* melt-quenched amorphous InGaZnO4 (quench rate 270 K/ps), Ga atom (bonded to 5 O; 3.54 Å from the defect) at interstitial H (charge -1; as H on metal; nearest metals Zn at 1.6 Å, In at 1.8 Å, Ga at 2.5 Å, Zn at 3.0 Å and In at 3.2 Å): r²SCAN (remark: not checked against measurements; a learned potential made the glass; usually not the lowest form at this charge; without the cell's charged background, about 0.2 eV higher per unit of positive charge; with the core hole its sign may differ) initial-state Ga 1s binding-energy shift (relative to its element's mean in the defect-free film) -0.16 eV, initial-state Ga 1s binding-energy shift (relative to the same atom without the defect) -0.01 eV
* Ga-Zn-O in the amorphous phase (Ga:Zn at. ratio 1:5), Ga atom (bonded to 4 O; 2.46 Å from the defect) at interstitial H (charge -1; as a hydroxyl; nearest metals Zn at 2.3 Å, Zn at 2.4 Å, Ga at 2.5 Å, Zn at 2.5 Å and Zn at 2.6 Å): r²SCAN (remark: not checked against measurements; a learned potential made the glass; it may ionize in a larger cell; metals trap two of the electrons, and in HSE06 such forms are almost never as stable as charge +1; includes a lasting rearrangement of the glass; without the cell's charged background, about 0.2 eV higher per unit of positive charge; with the core hole its sign may differ) initial-state Ga 1s binding-energy shift (relative to its element's mean in the defect-free film) 0.45 eV, initial-state Ga 1s binding-energy shift (relative to the same atom without the defect) 0.47 eV
* amorphous indium gallium zinc oxide with an atomic ratio of In:Ga:Zn = 1:4:1, Ga atom (bonded to 4 O; 2.93 Å from the defect) at interstitial H (charge -1; as a hydroxyl; nearest metals Ga at 2.4 Å, Ga at 2.5 Å, Ga at 2.9 Å, In at 3.1 Å and Ga at 3.3 Å): r²SCAN (remark: not checked against measurements; a learned potential made the glass; metals trap two of the electrons, and in HSE06 such forms are almost never as stable as charge +1; without the cell's charged background, about 0.2 eV higher per unit of positive charge; with the core hole its sign may differ) initial-state Ga 1s binding-energy shift (relative to its element's mean in the defect-free film) 0.26 eV, initial-state Ga 1s binding-energy shift (relative to the same atom without the defect) 0.05 eV
* amorphous indium gallium zinc oxide with an atomic ratio of In:Ga:Zn = 2:3:1, Ga atom (bonded to 5 O; 3.91 Å from the defect) at an O vacancy (charge 0; the missing O was bonded to 1 In, 1 Ga and 1 Zn; nearest metals Ga at 1.4 Å, Zn at 2.0 Å, In at 2.0 Å, In at 3.3 Å and Zn at 3.4 Å): r²SCAN (remark: not checked against measurements; a learned potential made the glass; with the core hole its sign may differ) initial-state Ga 1s binding-energy shift (relative to its element's mean in the defect-free film) 0.11 eV, initial-state Ga 1s binding-energy shift (relative to the same atom without the defect) -0.06 eV
* In-Ga-O in the amorphous phase (In:Ga at. ratio 1:1), Ga atom (bonded to 4 O and 1 H; to 5 O without the defect; 1.89 Å from the defect) at an O vacancy holding one H (charge -1; as H on metal; the missing O was bonded to 1 In and 2 Ga; nearest metals Ga at 1.9 Å, Ga at 2.0 Å, In at 2.2 Å, In at 3.1 Å and Ga at 3.2 Å): r²SCAN (remark: not checked against measurements; a learned potential made the glass; it may ionize in a larger cell; metals trap two of the electrons, and in HSE06 such forms are almost never as stable as charge +1; without the cell's charged background, about 0.2 eV higher per unit of positive charge; with the core hole its sign may differ) initial-state Ga 1s binding-energy shift (relative to its element's mean in the defect-free film) 0.67 eV, initial-state Ga 1s binding-energy shift (relative to the same atom without the defect) 0.36 eV
* amorphous In-Ga-Zn oxide (In:Ga:Zn = 2:1:3), Ga atom (bonded to 4 O; 3.89 Å from the defect) at an O vacancy (charge +2; the missing O was bonded to 2 In, 1 Ga and 1 Zn; nearest metals In at 2.2 Å, Ga at 2.3 Å, In at 2.3 Å, Zn at 2.9 Å and Zn at 3.4 Å): r²SCAN (remark: not checked against measurements; a learned potential made the glass; includes a lasting rearrangement of the glass; without the cell's charged background, about 0.2 eV higher per unit of positive charge; with the core hole its sign may differ) initial-state Ga 1s binding-energy shift (relative to its element's mean in the defect-free film) -0.05 eV, initial-state Ga 1s binding-energy shift (relative to the same atom without the defect) 0.13 eV
* amorphous indium gallium zinc oxide with an atomic ratio of In:Ga:Zn = 1:2:1, Ga atom (bonded to 4 O; 2.77 Å from the defect) at an O vacancy (charge +2; the missing O was bonded to 2 In and 1 Ga; nearest metals In at 2.4 Å, Ga at 2.6 Å, Ga at 2.8 Å, In at 3.0 Å and Ga at 3.2 Å): r²SCAN (remark: not checked against measurements; a learned potential made the glass; without the cell's charged background, about 0.2 eV higher per unit of positive charge; with the core hole its sign may differ) initial-state Ga 1s binding-energy shift (relative to its element's mean in the defect-free film) 0.45 eV, initial-state Ga 1s binding-energy shift (relative to the same atom without the defect) 0.21 eV
* amorphous In-Ga-Zn oxide (In:Ga:Zn = 1:3:6), Ga atom (bonded to 4 O; 2.59 Å from the defect) at interstitial H (charge -1; as H on metal; nearest metals Zn at 1.7 Å, Zn at 1.7 Å, Ga at 2.6 Å, Zn at 2.7 Å and Ga at 3.0 Å): r²SCAN (remark: not checked against measurements; a learned potential made the glass; usually not the lowest form at this charge; without the cell's charged background, about 0.2 eV higher per unit of positive charge; with the core hole its sign may differ) initial-state Ga 1s binding-energy shift (relative to its element's mean in the defect-free film) -0.24 eV, initial-state Ga 1s binding-energy shift (relative to the same atom without the defect) -0.08 eV
* amorphous indium gallium zinc oxide with an atomic ratio of In:Ga:Zn = 2:1:2, Ga atom (bonded to 5 O; 2.40 Å from the defect) at an O vacancy holding two H (charge +2; as one H on metal and a hydroxyl; the missing O was bonded to 2 In, 1 Ga and 1 Zn; nearest metals Zn at 1.9 Å, In at 2.2 Å, Ga at 2.4 Å, In at 2.6 Å and Zn at 3.2 Å): r²SCAN (remark: not checked against measurements; a learned potential made the glass; without the cell's charged background, about 0.2 eV higher per unit of positive charge; with the core hole its sign may differ) initial-state Ga 1s binding-energy shift (relative to its element's mean in the defect-free film) 0.32 eV, initial-state Ga 1s binding-energy shift (relative to the same atom without the defect) 0.37 eV
* Ga2O3 (amorphous), Ga atom (bonded to 4 O; 3.92 Å from the defect) at an O vacancy holding one H (charge +1; as H on metal; the missing O was bonded to 4 Ga; nearest metals Ga at 1.8 Å, Ga at 2.1 Å, Ga at 2.2 Å, Ga at 2.3 Å and Ga at 3.4 Å): r²SCAN (remark: not checked against measurements; a learned potential made the glass; without the cell's charged background, about 0.2 eV higher per unit of positive charge; with the core hole its sign may differ) initial-state Ga 1s binding-energy shift (relative to its element's mean in the defect-free film) -0.29 eV, initial-state Ga 1s binding-energy shift (relative to the same atom without the defect) 0.15 eV
* In-Ga-O in the amorphous phase (In:Ga at. ratio 1:5), Ga atom (neighbours O at 1.86, 1.89, 1.98 and 2.03 Å; H at 1.69 Å; nearest metal Ga at 2.96 Å; 1.69 Å from the defect) at an O vacancy holding one H (charge +1; as H on metal; the missing O was bonded to 1 In and 3 Ga; nearest metals Ga at 2.0 Å, In at 2.3 Å, Ga at 2.4 Å, Ga at 2.9 Å and In at 3.6 Å): r²SCAN (remark: not checked against measurements; a learned potential made the glass; without the cell's charged background, about 0.2 eV higher per unit of positive charge; with the core hole its sign may differ) initial-state Ga 1s binding-energy shift (relative to its element's mean in the defect-free film) 0.16 eV, initial-state Ga 1s binding-energy shift (relative to the same atom without the defect) 0.03 eV
* amorphous In-Ga-Zn oxide (In:Ga:Zn = 3:2:1), Ga atom (bonded to 5 O; to 4 O without the defect; 2.51 Å from the defect) at interstitial H (charge -1; as a hydroxyl; nearest metals Zn at 2.5 Å, Ga at 2.5 Å, In at 2.7 Å, In at 2.8 Å and Ga at 3.0 Å): r²SCAN (remark: not checked against measurements; a learned potential made the glass; metals trap two of the electrons, and in HSE06 such forms are almost never as stable as charge +1; without the cell's charged background, about 0.2 eV higher per unit of positive charge; with the core hole its sign may differ) initial-state Ga 1s binding-energy shift (relative to its element's mean in the defect-free film) -0.18 eV, initial-state Ga 1s binding-energy shift (relative to the same atom without the defect) -0.15 eV